compound; symmetry; method; average volume per atom [A^3/atom]
La4PdPt7Ag2Ga6; I-42m; PET-OMat-S (machine-learned potential); 20.2
Li4Tl2ICl5; I-42m; LDA; 22.8